Relaxed structures from a DFT study of Co substituting for Ir at the coincidence interface of IrAl(110) with O-terminated α-quartz SiO2(0001)

They can include metastable forms and reference structures, such as a clean host or a free molecule. Learned potentials proposed many of the starting structures, and made any amorphous part.

A periodic cell (Al63CoIr62O72Si30, net moment 2.5 μB), relaxed in r2SCAN with the first 38 atoms held:
228
Lattice="0 8.4671 0 -14.9678 0 0 -0.5509 -0.9643 24.3807" pbc="T T T"
Al -13.237 5.798 0.03
Ir -11.654 3.869 0.143
Al -4.306 5.952 0.079
Ir -8.662 8.091 0.149
Ir -5.742 3.913 0.219
Ir -14.893 3.962 0.206
Ir -8.649 4.043 0.19
Ir -2.746 4.045 0.237
Ir -14.695 8.234 0.212
Ir -11.917 8.236 0.198
Ir -2.844 8.154 0.217
Ir -5.69 8.269 0.213
Si -12.215 1.579 21.498
Si -9.733 5.807 21.552
Si -14.733 5.739 21.717
Si -7.29 1.727 21.75
Si -2.18 1.705 21.793
Si -4.706 5.992 21.775
O -13.592 0.952 21.983
O -0.994 4.904 22.312
O -10.976 5.304 22.412
O -5.91 1.82 22.624
O -8.476 5.984 22.592
O -3.346 6.146 22.655
O -8.473 1.477 22.832
O -11.264 1.665 22.831
O -3.3 1.253 22.92
O -0.937 1.65 22.893
O -5.817 5.534 22.92
O -13.713 5.913 22.992
Al -14.182 0.908 23.604
Al -2.096 5.154 23.636
Al -4.886 0.878 23.799
Al -7.585 5.045 23.811
Al -10.874 5.057 24.145
Al -10.785 0.637 24.218
Al -1.925 0.715 24.338
Al -7.863 0.76 24.372
Al -13.237 3.767 2.09
Al -10.239 3.794 2.136
Al -10.266 8.017 2.075
Al -1.268 8.022 2.146
Ir -14.767 1.715 2.199
Ir -11.743 1.673 2.183
Ir -8.776 1.666 2.152
Ir -5.779 1.69 2.213
Ir -2.784 1.68 2.188
Al -7.263 3.805 2.174
Al -4.268 3.783 2.194
Al -1.298 3.817 2.226
Ir -14.744 5.909 2.186
Ir -11.762 5.904 2.156
Ir -8.78 5.918 2.182
Ir -5.782 5.916 2.197
Ir -2.768 5.94 2.236
Al -13.276 8.044 2.213
Al -7.26 8.011 2.168
Al -4.277 8.044 2.223
Al -13.252 1.695 4.248
Al -10.282 1.685 4.235
Al -7.273 1.684 4.25
Al -13.268 5.92 4.241
Al -10.259 5.921 4.239
Al -4.275 1.69 4.269
Al -1.287 1.694 4.252
Ir -14.746 3.8 4.303
Ir -11.764 3.809 4.272
Ir -8.77 3.784 4.279
Ir -5.779 3.804 4.303
Ir -2.784 3.808 4.309
Al -7.288 5.924 4.252
Al -4.277 5.928 4.264
Al -1.269 5.932 4.278
Ir -14.761 8.048 4.303
Ir -11.761 8.02 4.278
Ir -8.781 8.042 4.276
Ir -5.779 8.03 4.304
Ir -2.77 8.039 4.317
Ir -14.757 1.683 6.386
Ir -11.767 1.688 6.356
Ir -8.78 1.685 6.356
Ir -5.771 1.672 6.369
Ir -2.776 1.69 6.37
Al -13.272 3.809 6.419
Al -10.273 3.803 6.403
Al -7.258 3.803 6.416
Al -4.29 3.806 6.416
Al -1.267 3.809 6.423
Ir -14.754 5.931 6.383
Ir -11.772 5.918 6.36
Ir -8.768 5.912 6.353
Ir -5.778 5.925 6.372
Ir -2.774 5.918 6.377
Al -13.261 8.039 6.433
Al -10.285 8.037 6.393
Al -7.278 8.034 6.41
Al -4.258 8.037 6.432
Al -1.29 8.042 6.46
Ir -11.764 3.821 8.445
Ir -8.769 3.813 8.449
Ir -2.786 3.83 8.437
Ir -8.783 8.043 8.429
Al -13.256 1.716 8.508
Al -10.293 1.692 8.509
Al -7.272 1.708 8.464
Al -4.249 1.688 8.52
Al -1.302 1.7 8.536
Ir -14.776 3.843 8.49
Ir -5.745 3.807 8.472
Al -10.256 5.934 8.46
Al -7.26 5.906 8.527
Al -4.269 5.944 8.504
Ir -14.742 8.048 8.505
Ir -11.761 8.049 8.473
Ir -5.793 8.033 8.469
Ir -2.787 8.053 8.494
Al -13.306 5.927 8.551
Al -1.279 5.955 8.57
Ir -14.76 1.682 10.506
Ir -8.791 1.684 10.49
Ir -5.762 1.659 10.479
Ir -11.764 5.906 10.477
Ir -8.759 5.942 10.528
Al -7.319 -0.388 10.616
Ir -2.82 1.494 10.636
Ir -11.752 1.721 10.553
Al -10.277 3.85 10.629
Ir -5.764 5.872 10.552
Ir -2.798 6.11 10.585
Co -13.251 -0.398 10.741
Ir -14.763 5.946 10.681
Ir -4.099 3.813 10.9
Ir -1.423 3.78 10.88
Al -7.228 3.629 11.146
Al -10.333 7.905 11.134
Al -13.315 3.707 11.163
Al -4.49 7.917 11.315
Al -1.093 -0.387 11.365
Al -7.257 5.889 12.536
Al -10.037 1.679 12.572
Al -4.553 1.808 12.599
Al -12.905 5.954 12.604
Al -2.018 5.202 12.817
Al -1.045 2.22 12.867
O -10.407 -0.039 12.995
O -13.098 4.186 13.013
O -7.515 4.156 13.004
O -4.829 0.01 13.093
O -1.081 0.298 13.123
O -2.206 3.697 13.812
O -9.492 2.579 13.919
O -6.843 6.868 13.858
O -2.03 6.502 13.977
O -12.232 6.745 13.968
O -14.761 2.447 14.055
O -4.482 2.471 14.17
Si -5.806 -0.49 14.347
Si -8.418 3.689 14.324
Si -13.749 3.605 14.432
Si -11.182 7.878 14.362
Si -1.354 7.859 14.494
Si -3.47 3.494 14.847
O -6.651 0.765 14.9
O -9.175 5.011 14.86
O -11.937 0.683 14.997
O -14.493 4.908 15.046
O -4.238 4.876 15.166
O -2.237 0.427 15.377
O -15.044 7.435 15.425
O -10.037 7.396 15.398
O -12.602 3.134 15.478
O -7.388 3.202 15.47
O -4.88 7.406 15.538
Si -6.906 1.8 16.111
Si -9.483 6.037 16.073
Si -12.064 1.773 16.18
O -2.796 2.916 16.191
Si -14.563 6.067 16.169
Si -4.479 6.031 16.269
Si -2.207 1.473 16.609
O -13.12 6.29 16.848
O -10.62 2.003 16.863
O -8.13 6.312 16.911
O -5.553 2.022 16.968
O -8.073 1.244 17.078
O -0.715 1.691 17.143
O -10.612 5.45 17.067
O -3.119 6.292 17.079
O -13.098 1.256 17.317
O -5.625 5.594 17.319
O -0.627 5.586 17.33
O -3.202 0.945 17.763
Si -9.473 1.438 17.854
Si -11.991 5.731 17.864
Si -7.078 5.742 17.995
Si -2.015 5.789 18.127
Si -14.461 1.44 18.157
Si -4.658 1.492 18.201
O -9.874 0.001 18.47
O -12.436 4.331 18.532
O -7.522 4.29 18.543
O -5.398 0.241 18.87
O -2.506 4.435 18.871
O -14.789 0.11 19.017
O -11.802 6.824 19.033
O -9.305 2.474 19.082
O -14.357 2.692 19.171
O -4.475 2.691 19.268
O -7.023 6.727 19.286
O -1.859 6.92 19.26
Si -10.806 -0.548 19.674
Si -8.434 3.662 19.72
Si -13.303 3.767 19.77
Si -3.509 3.78 19.949
Si -6.229 -0.535 19.991
Si -0.913 -0.504 20.032
O -11.604 0.689 20.302
O -9.394 4.776 20.35
O -14.102 4.991 20.443
O -1.897 0.629 20.649
O -4.476 4.88 20.639
O -7.238 0.471 20.731
O -12.377 3.069 20.883
O -7.486 3.088 20.908
O -9.945 7.249 20.854
O -2.623 3.073 21.111
O -5.178 7.369 21.1
O -15.158 7.219 21.252

A periodic cell (Al63CoIr62O72Si30, net moment 3 μB), relaxed in r2SCAN with the first 38 atoms held:
228
Lattice="0 8.4671 0 -14.9678 0 0 -0.5509 -0.9643 24.3807" pbc="T T T"
Al -13.237 5.798 0.03
Ir -11.654 3.869 0.143
Al -4.306 5.952 0.079
Ir -8.662 8.091 0.149
Ir -5.742 3.913 0.219
Ir -14.893 3.962 0.206
Ir -8.649 4.043 0.19
Ir -2.746 4.045 0.237
Ir -14.695 8.234 0.212
Ir -11.917 8.236 0.198
Ir -2.844 8.154 0.217
Ir -5.69 8.269 0.213
Si -12.215 1.579 21.498
Si -9.733 5.807 21.552
Si -14.733 5.739 21.717
Si -7.29 1.727 21.75
Si -2.18 1.705 21.793
Si -4.706 5.992 21.775
O -13.592 0.952 21.983
O -0.994 4.904 22.312
O -10.976 5.304 22.412
O -5.91 1.82 22.624
O -8.476 5.984 22.592
O -3.346 6.146 22.655
O -8.473 1.477 22.832
O -11.264 1.665 22.831
O -3.3 1.253 22.92
O -0.937 1.65 22.893
O -5.817 5.534 22.92
O -13.713 5.913 22.992
Al -14.182 0.908 23.604
Al -2.096 5.154 23.636
Al -4.886 0.878 23.799
Al -7.585 5.045 23.811
Al -10.874 5.057 24.145
Al -10.785 0.637 24.218
Al -1.925 0.715 24.338
Al -7.863 0.76 24.372
Al -13.239 3.764 2.091
Al -10.239 3.79 2.135
Al -10.266 8.014 2.075
Al -1.268 8.02 2.147
Ir -14.768 1.713 2.201
Ir -11.743 1.671 2.183
Ir -8.775 1.662 2.152
Ir -5.777 1.688 2.214
Ir -2.783 1.678 2.191
Al -7.261 3.801 2.174
Al -4.266 3.779 2.195
Al -1.298 3.814 2.228
Ir -14.744 5.906 2.188
Ir -11.762 5.901 2.156
Ir -8.779 5.915 2.181
Ir -5.78 5.913 2.198
Ir -2.768 5.937 2.239
Al -13.277 8.042 2.214
Al -7.259 8.008 2.168
Al -4.276 8.042 2.224
Al -13.253 1.69 4.25
Al -10.281 1.679 4.233
Al -13.269 5.915 4.239
Al -10.259 5.916 4.235
Al -7.271 1.679 4.252
Al -4.272 1.685 4.274
Al -1.287 1.689 4.257
Ir -14.746 3.795 4.308
Ir -11.764 3.803 4.273
Ir -8.769 3.78 4.277
Ir -5.775 3.798 4.305
Ir -2.784 3.802 4.314
Al -7.285 5.919 4.25
Al -4.277 5.923 4.267
Al -1.269 5.927 4.28
Ir -14.761 8.043 4.307
Ir -11.76 8.015 4.278
Ir -8.779 8.036 4.276
Ir -5.778 8.025 4.305
Ir -2.77 8.034 4.321
Ir -8.765 5.903 6.347
Ir -14.758 1.676 6.393
Ir -11.763 1.674 6.355
Ir -8.778 1.68 6.356
Ir -5.77 1.667 6.372
Ir -2.778 1.688 6.379
Al -13.27 3.8 6.421
Al -10.272 3.793 6.398
Al -7.253 3.794 6.411
Al -4.291 3.798 6.433
Al -1.266 3.799 6.433
Ir -14.755 5.923 6.384
Ir -11.769 5.912 6.357
Ir -5.778 5.917 6.375
Ir -2.778 5.907 6.382
Al -13.263 8.031 6.436
Al -10.278 8.03 6.391
Al -7.279 8.029 6.412
Al -4.255 8.032 6.431
Al -1.292 8.038 6.465
Ir -11.748 3.799 8.444
Ir -8.759 3.801 8.443
Al -10.247 5.923 8.439
Ir -8.783 8.039 8.433
Al -13.243 1.709 8.492
Al -10.296 1.678 8.514
Al -7.27 1.693 8.475
Al -4.252 1.682 8.541
Ir -14.774 3.823 8.507
Ir -5.764 3.799 8.482
Ir -2.771 3.808 8.458
Al -13.297 5.903 8.533
Al -7.274 5.907 8.528
Al -4.274 5.925 8.515
Al -1.285 5.947 8.544
Ir -14.734 8.033 8.522
Ir -11.763 8.032 8.485
Ir -5.784 8.03 8.46
Ir -2.798 8.045 8.492
Al -1.303 1.678 8.554
Ir -14.714 1.695 10.5
Ir -8.802 1.668 10.499
Ir -5.764 1.669 10.51
Ir -11.73 5.831 10.451
Ir -5.799 5.862 10.544
Ir -8.792 5.95 10.528
Al -7.298 -0.395 10.611
Ir -11.755 1.741 10.582
Al -10.234 3.826 10.638
Ir -14.794 5.918 10.628
Ir -2.796 6.069 10.563
Ir -2.846 1.521 10.663
Ir -13.235 -0.423 10.843
Co -4.126 3.825 10.758
Ir -1.361 3.78 10.87
Al -7.271 3.618 11.152
Al -13.302 3.744 11.182
Al -10.419 7.904 11.156
Al -1.104 -0.369 11.334
Al -4.463 7.859 11.307
Al -7.262 5.886 12.533
Al -10.017 1.667 12.593
Al -4.545 1.679 12.614
Al -12.897 6.064 12.582
Al -1.082 2.224 12.838
Al -1.957 5.261 12.788
O -10.378 -0.048 13.017
O -7.545 4.159 13.003
O -13.132 4.274 13
O -4.826 -0.069 13.119
O -1.059 0.308 13.109
O -2.243 3.752 13.751
O -9.507 2.584 13.939
O -6.878 6.846 13.882
O -14.788 2.499 14.011
O -1.991 6.522 13.982
O -12.175 6.714 13.999
O -4.505 2.521 14.092
Si -8.432 3.698 14.335
Si -5.835 -0.519 14.368
Si -13.768 3.646 14.409
Si -11.158 7.878 14.385
Si -1.325 7.884 14.489
Si -3.492 3.529 14.793
O -6.656 0.77 14.883
O -9.186 5.018 14.877
O -11.934 0.681 14.996
O -14.513 4.926 15.064
O -4.268 4.898 15.145
O -2.228 0.447 15.358
O -12.616 3.138 15.436
O -10.014 7.419 15.434
O -15.024 7.466 15.436
O -7.391 3.208 15.468
O -4.926 7.408 15.584
Si -6.921 1.798 16.101
O -2.815 2.931 16.128
Si -9.473 6.047 16.093
Si -12.081 1.787 16.162
Si -14.559 6.091 16.181
Si -4.489 6.025 16.281
Si -2.216 1.504 16.582
O -10.643 2.019 16.864
O -13.11 6.298 16.852
O -8.111 6.308 16.92
O -5.57 2.016 16.962
O -8.097 1.243 17.058
O -0.733 1.742 17.131
O -10.601 5.461 17.09
O -3.115 6.285 17.065
O -13.123 1.275 17.294
O -5.611 5.564 17.346
O -0.62 5.618 17.349
O -3.207 0.972 17.737
Si -9.492 1.441 17.844
Si -11.989 5.733 17.873
Si -7.069 5.732 18.009
Si -14.482 1.455 18.142
Si -2.019 5.794 18.129
Si -4.665 1.497 18.193
O -9.889 0.002 18.46
O -12.442 4.329 18.528
O -7.526 4.284 18.549
O -5.386 0.238 18.87
O -2.508 4.432 18.863
O -14.822 0.115 18.985
O -9.31 2.469 19.078
O -11.81 6.82 19.05
O -14.361 2.688 19.177
O -4.483 2.696 19.26
O -7.013 6.723 19.294
O -1.887 6.92 19.269
Si -10.808 -0.55 19.676
Si -8.443 3.656 19.722
Si -13.305 3.764 19.77
Si -3.512 3.78 19.944
Si -6.221 -0.534 19.993
Si -0.922 -0.505 20.023
O -11.603 0.688 20.305
O -9.401 4.772 20.351
O -14.103 4.985 20.446
O -4.476 4.882 20.637
O -7.232 0.475 20.727
O -1.898 0.628 20.651
O -12.374 3.068 20.881
O -7.493 3.087 20.91
O -9.937 7.249 20.85
O -2.627 3.07 21.105
O -5.173 7.373 21.105
O -15.15 7.217 21.234

A periodic cell (Al63CoIr62O72Si30, net moment 2.9 μB), relaxed in r2SCAN with the first 38 atoms held:
228
Lattice="0 8.4671 0 -14.9678 0 0 -0.5509 -0.9643 24.3807" pbc="T T T"
Al -13.237 5.798 0.03
Ir -11.654 3.869 0.143
Al -4.306 5.952 0.079
Ir -8.662 8.091 0.149
Ir -5.742 3.913 0.219
Ir -14.893 3.962 0.206
Ir -8.649 4.043 0.19
Ir -2.746 4.045 0.237
Ir -14.695 8.234 0.212
Ir -11.917 8.236 0.198
Ir -2.844 8.154 0.217
Ir -5.69 8.269 0.213
Si -12.215 1.579 21.498
Si -9.733 5.807 21.552
Si -14.733 5.739 21.717
Si -7.29 1.727 21.75
Si -2.18 1.705 21.793
Si -4.706 5.992 21.775
O -13.592 0.952 21.983
O -0.994 4.904 22.312
O -10.976 5.304 22.412
O -5.91 1.82 22.624
O -8.476 5.984 22.592
O -3.346 6.146 22.655
O -8.473 1.477 22.832
O -11.264 1.665 22.831
O -3.3 1.253 22.92
O -0.937 1.65 22.893
O -5.817 5.534 22.92
O -13.713 5.913 22.992
Al -14.182 0.908 23.604
Al -2.096 5.154 23.636
Al -4.886 0.878 23.799
Al -7.585 5.045 23.811
Al -10.874 5.057 24.145
Al -10.785 0.637 24.218
Al -1.925 0.715 24.338
Al -7.863 0.76 24.372
Al -13.245 3.761 2.091
Al -10.247 3.787 2.136
Al -10.273 8.012 2.076
Al -1.274 8.016 2.147
Ir -14.777 1.71 2.202
Ir -11.753 1.668 2.184
Ir -8.785 1.66 2.152
Ir -5.788 1.684 2.215
Ir -2.791 1.675 2.19
Al -7.269 3.799 2.174
Al -4.274 3.777 2.195
Al -1.305 3.811 2.228
Ir -14.752 5.904 2.19
Ir -11.772 5.898 2.16
Ir -8.79 5.913 2.183
Ir -5.79 5.911 2.197
Ir -2.776 5.935 2.24
Al -13.284 8.038 2.215
Al -7.268 8.005 2.168
Al -4.284 8.038 2.224
Al -10.298 1.675 4.236
Al -13.283 5.911 4.246
Al -10.276 5.912 4.241
Al -7.302 5.915 4.25
Al -13.266 1.686 4.252
Al -7.288 1.674 4.251
Al -4.286 1.681 4.272
Al -1.301 1.685 4.257
Ir -14.76 3.79 4.31
Ir -11.78 3.798 4.277
Ir -8.786 3.775 4.279
Ir -5.793 3.794 4.302
Ir -2.798 3.797 4.312
Al -4.291 5.918 4.266
Al -1.281 5.922 4.282
Ir -14.774 8.039 4.309
Ir -11.777 8.011 4.282
Ir -8.796 8.032 4.278
Ir -5.793 8.021 4.306
Ir -2.783 8.03 4.321
Ir -14.775 1.672 6.396
Ir -11.787 1.668 6.364
Ir -8.802 1.673 6.357
Ir -5.791 1.664 6.37
Ir -2.794 1.683 6.378
Al -13.29 3.797 6.425
Al -10.294 3.789 6.405
Al -7.28 3.788 6.408
Al -4.315 3.792 6.419
Al -1.285 3.795 6.43
Ir -14.776 5.918 6.392
Ir -11.793 5.907 6.369
Ir -8.79 5.899 6.352
Ir -5.802 5.906 6.371
Ir -2.792 5.898 6.381
Al -13.282 8.024 6.443
Al -10.307 8.023 6.397
Al -7.301 8.022 6.41
Al -4.278 8.024 6.431
Al -1.312 8.03 6.458
Ir -8.784 3.796 8.447
Ir -8.816 8.03 8.432
Al -13.273 1.704 8.518
Al -10.321 1.672 8.519
Al -7.297 1.684 8.458
Al -4.276 1.658 8.53
Ir -14.804 3.82 8.505
Ir -11.778 3.791 8.452
Ir -5.779 3.792 8.49
Ir -2.825 3.801 8.452
Al -10.283 5.915 8.459
Al -7.3 5.9 8.523
Al -4.301 5.933 8.494
Ir -14.768 8.032 8.522
Ir -11.801 8.024 8.506
Ir -5.821 8.015 8.462
Ir -2.806 8.028 8.485
Al -1.321 1.673 8.55
Al -13.341 5.899 8.565
Al -1.307 5.938 8.583
Ir -5.806 1.615 10.477
Ir -8.809 1.675 10.495
Ir -14.785 1.769 10.55
Ir -11.788 5.819 10.472
Ir -8.806 5.939 10.534
Ir -5.815 5.876 10.538
Al -7.356 -0.409 10.622
Ir -2.826 1.477 10.639
Ir -11.776 1.707 10.583
Al -10.258 3.821 10.642
Ir -2.84 6.045 10.582
Co -1.517 3.758 10.671
Ir -14.869 5.834 10.748
Ir -13.286 -0.428 10.849
Ir -4.219 3.787 10.832
Al -7.235 3.617 11.157
Al -13.264 3.704 11.244
Al -10.443 7.88 11.158
Al -1.026 -0.383 11.346
Al -4.463 7.89 11.291
Al -7.287 5.891 12.539
Al -10.023 1.649 12.588
Al -4.472 1.77 12.559
Al -12.984 6.036 12.607
Al -1.83 5.372 12.737
Al -0.931 2.104 12.824
O -10.396 -0.064 13.015
O -7.525 4.154 13.006
O -4.817 -0.003 13.067
O -1.007 0.254 13.136
O -13.096 4.228 13.053
O -2.096 3.777 13.567
O -6.854 6.887 13.845
O -9.491 2.566 13.927
O -1.985 6.517 14.03
O -12.224 6.726 13.99
O -14.745 2.455 14.073
O -4.326 2.492 14.095
Si -5.793 -0.489 14.325
Si -8.423 3.684 14.329
Si -11.182 7.865 14.382
Si -13.736 3.618 14.463
Si -1.296 7.868 14.53
Si -3.312 3.565 14.688
O -6.602 0.792 14.879
O -9.18 5.008 14.857
O -11.929 0.681 15.006
O -14.496 4.903 15.093
O -4.135 4.902 15.067
O -2.182 0.453 15.38
O -10.038 7.391 15.425
O -12.592 3.131 15.505
O -7.388 3.205 15.472
O -14.993 7.448 15.466
O -4.864 7.397 15.509
O -2.588 3.011 16.02
Si -6.883 1.806 16.102
Si -9.468 6.029 16.081
Si -12.037 1.769 16.194
Si -4.437 6.011 16.206
Si -14.534 6.071 16.207
Si -2.121 1.563 16.553
O -10.581 2 16.85
O -13.083 6.28 16.867
O -8.101 6.3 16.894
O -5.533 2.045 16.955
O -8.04 1.226 17.071
O -0.634 1.731 17.115
O -10.578 5.433 17.092
O -3.103 6.285 17.058
O -5.599 5.537 17.229
O -13.042 1.245 17.355
O -0.601 5.611 17.372
O -3.141 1.109 17.714
Si -9.439 1.439 17.85
Si -11.957 5.721 17.884
Si -7.024 5.738 17.959
Si -2.012 5.798 18.128
Si -14.424 1.438 18.164
Si -4.621 1.54 18.184
O -9.847 0.012 18.484
O -12.412 4.325 18.551
O -7.475 4.31 18.561
O -5.289 0.256 18.869
O -2.498 4.438 18.867
O -14.8 0.106 19.001
O -11.772 6.822 19.045
O -9.267 2.491 19.062
O -14.331 2.678 19.193
O -6.937 6.76 19.218
O -4.491 2.726 19.27
O -1.888 6.935 19.26
Si -10.787 -0.539 19.682
Si -8.411 3.68 19.719
Si -13.289 3.767 19.785
Si -6.172 -0.508 19.965
Si -0.919 -0.503 20.024
Si -3.502 3.792 19.95
O -11.599 0.695 20.3
O -9.385 4.79 20.339
O -14.097 4.99 20.446
O -1.894 0.635 20.647
O -4.469 4.893 20.633
O -7.198 0.498 20.693
O -12.365 3.076 20.903
O -7.492 3.1 20.926
O -9.934 7.26 20.869
O -2.624 3.074 21.11
O -5.17 7.376 21.108
O -15.16 7.216 21.24

A periodic cell (Al63CoIr62O72Si30, net moment 2.3 μB), relaxed in r2SCAN with the first 38 atoms held:
228
Lattice="0 8.4671 0 -14.9678 0 0 -0.5509 -0.9643 24.3807" pbc="T T T"
Al -13.237 5.798 0.03
Ir -11.654 3.869 0.143
Al -4.306 5.952 0.079
Ir -8.662 8.091 0.149
Ir -5.742 3.913 0.219
Ir -14.893 3.962 0.206
Ir -8.649 4.043 0.19
Ir -2.746 4.045 0.237
Ir -14.695 8.234 0.212
Ir -11.917 8.236 0.198
Ir -2.844 8.154 0.217
Ir -5.69 8.269 0.213
Si -12.215 1.579 21.498
Si -9.733 5.807 21.552
Si -14.733 5.739 21.717
Si -7.29 1.727 21.75
Si -2.18 1.705 21.793
Si -4.706 5.992 21.775
O -13.592 0.952 21.983
O -0.994 4.904 22.312
O -10.976 5.304 22.412
O -5.91 1.82 22.624
O -8.476 5.984 22.592
O -3.346 6.146 22.655
O -8.473 1.477 22.832
O -11.264 1.665 22.831
O -3.3 1.253 22.92
O -0.937 1.65 22.893
O -5.817 5.534 22.92
O -13.713 5.913 22.992
Al -14.182 0.908 23.604
Al -2.096 5.154 23.636
Al -4.886 0.878 23.799
Al -7.585 5.045 23.811
Al -10.874 5.057 24.145
Al -10.785 0.637 24.218
Al -1.925 0.715 24.338
Al -7.863 0.76 24.372
Al -13.239 3.763 2.092
Al -10.241 3.79 2.137
Al -10.268 8.014 2.075
Al -1.268 8.018 2.147
Ir -14.769 1.712 2.204
Ir -11.746 1.671 2.186
Ir -8.778 1.662 2.153
Ir -5.779 1.687 2.214
Ir -2.782 1.676 2.192
Al -7.263 3.8 2.174
Al -4.268 3.777 2.195
Al -1.298 3.812 2.228
Ir -14.745 5.905 2.19
Ir -11.764 5.901 2.157
Ir -8.782 5.915 2.182
Ir -5.782 5.912 2.196
Ir -2.768 5.935 2.238
Al -13.278 8.041 2.214
Al -7.26 8.008 2.167
Al -4.278 8.041 2.223
Al -10.287 1.68 4.237
Al -7.275 1.678 4.25
Al -13.268 5.914 4.241
Al -10.261 5.915 4.237
Al -7.288 5.918 4.248
Al -13.257 1.689 4.256
Al -4.273 1.683 4.274
Al -1.287 1.687 4.261
Ir -14.748 3.793 4.315
Ir -11.768 3.803 4.277
Ir -8.772 3.778 4.279
Ir -5.779 3.797 4.303
Ir -2.784 3.798 4.313
Al -4.28 5.921 4.262
Al -1.272 5.924 4.278
Ir -14.763 8.042 4.309
Ir -11.764 8.016 4.281
Ir -8.783 8.036 4.275
Ir -5.781 8.024 4.303
Ir -2.771 8.032 4.32
Ir -8.768 5.904 6.349
Ir -14.763 1.671 6.404
Ir -11.772 1.682 6.366
Ir -8.783 1.68 6.356
Ir -5.774 1.663 6.368
Ir -2.775 1.681 6.385
Al -13.273 3.796 6.429
Al -10.276 3.795 6.404
Al -7.257 3.794 6.413
Al -4.293 3.793 6.417
Al -1.266 3.792 6.437
Ir -14.759 5.923 6.388
Ir -11.772 5.911 6.361
Ir -5.782 5.914 6.37
Ir -2.777 5.902 6.375
Al -13.267 8.034 6.435
Al -10.283 8.033 6.388
Al -7.282 8.027 6.41
Al -4.261 8.026 6.431
Al -1.299 8.037 6.459
Ir -8.767 3.804 8.446
Al -10.249 5.924 8.448
Ir -8.79 8.039 8.43
Al -13.262 1.702 8.542
Al -10.299 1.682 8.516
Al -7.275 1.697 8.462
Al -4.259 1.671 8.519
Ir -14.773 3.787 8.524
Ir -11.756 3.804 8.462
Ir -5.748 3.797 8.472
Ir -2.796 3.817 8.451
Al -13.3 5.898 8.529
Al -7.265 5.898 8.528
Al -4.28 5.934 8.502
Al -1.289 5.929 8.54
Ir -14.75 8.042 8.529
Ir -11.766 8.037 8.468
Ir -5.799 8.02 8.465
Ir -2.791 8.032 8.492
Al -1.299 1.681 8.601
Ir -5.779 1.638 10.48
Ir -8.794 1.687 10.494
Ir -11.749 5.896 10.452
Ir -8.767 5.944 10.531
Al -7.32 -0.4 10.611
Ir -2.872 1.43 10.637
Co -14.692 1.74 10.559
Ir -11.748 1.724 10.597
Al -10.252 3.855 10.641
Ir -14.793 5.904 10.614
Ir -5.771 5.854 10.553
Ir -2.788 6.06 10.565
Ir -13.288 -0.337 10.79
Ir -1.389 3.681 10.858
Ir -4.107 3.776 10.898
Al -13.254 3.777 11.137
Al -7.218 3.623 11.154
Al -10.341 7.896 11.163
Al -1.06 -0.377 11.305
Al -4.485 7.879 11.33
Al -7.258 5.889 12.536
Al -10.005 1.683 12.589
Al -4.577 1.788 12.602
Al -12.907 6.076 12.569
Al -1.995 5.2 12.776
Al -1.109 2.292 12.915
O -10.365 -0.036 13.012
O -7.513 4.157 13.01
O -13.106 4.284 12.982
O -4.842 -0.004 13.103
O -1.055 0.349 13.073
O -2.208 3.708 13.812
O -9.484 2.587 13.94
O -1.981 6.525 13.914
O -6.861 6.867 13.868
O -14.731 2.489 13.999
O -12.198 6.753 13.979
O -4.486 2.479 14.163
Si -8.413 3.703 14.336
Si -5.825 -0.492 14.355
Si -13.729 3.656 14.393
Si -11.16 7.895 14.374
Si -1.321 7.889 14.441
Si -3.483 3.505 14.844
O -6.662 0.775 14.896
O -9.17 5.027 14.864
O -11.919 0.706 14.987
O -14.498 4.925 15.043
O -4.234 4.894 15.155
O -2.217 0.452 15.325
O -12.582 3.163 15.433
O -10.024 7.418 15.423
O -15.026 7.461 15.391
O -7.382 3.218 15.481
O -4.9 7.413 15.552
Si -6.913 1.807 16.112
Si -9.48 6.048 16.082
Si -12.061 1.806 16.159
O -2.803 2.92 16.181
Si -14.559 6.094 16.154
Si -4.486 6.037 16.272
Si -2.21 1.472 16.585
O -13.119 6.309 16.842
O -10.626 2.028 16.864
O -8.128 6.314 16.923
O -5.559 2.02 16.967
O -8.084 1.25 17.074
O -0.725 1.692 17.132
O -10.614 5.456 17.068
O -3.126 6.299 17.078
O -13.108 1.293 17.287
O -5.626 5.579 17.318
O -0.63 5.623 17.312
O -3.21 0.926 17.724
Si -9.483 1.446 17.852
Si -11.995 5.739 17.859
Si -7.075 5.739 18.002
Si -14.465 1.453 18.143
Si -2.012 5.807 18.122
Si -4.651 1.489 18.191
O -9.885 0.007 18.462
O -12.445 4.338 18.522
O -7.521 4.288 18.548
O -5.386 0.246 18.878
O -2.49 4.451 18.873
O -14.78 0.121 19.007
O -11.807 6.826 19.035
O -9.307 2.473 19.086
O -14.365 2.701 19.161
O -4.447 2.694 19.246
O -7.011 6.726 19.288
O -1.857 6.939 19.252
Si -10.807 -0.548 19.672
Si -8.436 3.66 19.723
Si -13.306 3.769 19.765
Si -3.497 3.787 19.945
Si -6.223 -0.532 19.994
Si -0.902 -0.495 20.026
O -11.604 0.687 20.304
O -9.395 4.774 20.351
O -14.102 4.99 20.443
O -1.888 0.637 20.645
O -4.472 4.882 20.634
O -7.237 0.473 20.729
O -9.941 7.248 20.848
O -12.379 3.065 20.873
O -7.486 3.088 20.909
O -2.622 3.074 21.11
O -5.175 7.371 21.105
O -15.152 7.22 21.243
